formula & system & method & remark & quadrupole coupling C_Q of ⁶⁷Zn [MHz] & field-gradient asymmetry η \\
\hline
InGaZnO$_4$ in the amorphous phase & Zn atom (bonded to 4 O; 3.89 Å from the defect) at an O vacancy (charge 0; the missing O was bonded to 1 In and 3 Zn; nearest metals Zn at 1.6 Å, Zn at 1.8 Å, In at 1.9 Å, Zn at 2.5 Å and Ga at 3.3 Å) & r2SCAN & such values missed their lab check; a learned potential made the glass; the sign means little, as η is near 1 & -24.8 & 0.91 \\